RhPt3Zn4 (space group P4/mmm) / DFT-r2SCAN / cell parameter a: 4.277 Å / c: 6.057 Å
Ga3Sc10As3 (space group P-62m), point defect Ti_Sc (next to 3 As, 3 Ga and 2 Sc), 10% Ti-doped / HISS (remark: doubtful: the average over energy may be far from the value at the Fermi level itself, and can even change the other way) / D(E) averaged from about 0.4 eV below to about 0.4 eV above EF: 0.427 states/eV per atom
L12 Pt3In (space group Pm-3m), (311) surface, 7.2 Å film / DFT-HSE06 / workfunction: 4.90 eV
Li2CsSb (space group Pmmn) / DFT-PBEsol / heat of formation: -0.59 eV/atom
Hf2Te (space group C2/m) / DFT-PBEsol / atomic volume: 23.1 Å³/atom
Hf3Zr3CN3 (space group P1), neutral Hf-on-Zr antisite (next to 2 C and 4 N), 30-atom cell, from the pure elements / DFT-PBEsol / energy of formation: 0.08 eV
IrK2Cl2Br4 (space group C2/m), (001) slab, 5.8 Å thick / vdW-DF-cx / calculated bandgap energy: 0.00 eV
MoW2Ta (space group P4mm), (110) slab, 6.7 Å thick / HSE12s / D(E) averaged from about 0.2 eV below to about 0.2 eV above EF: 0.790 states/eV per atom